Simulation summary

Crystal  Space group  System  Theory  ΔE_sub [eV]
BiSbFe2O6  R3  Pb_{Fe} (6-fold site), 1/8 substitution  GGA-PBE  1.6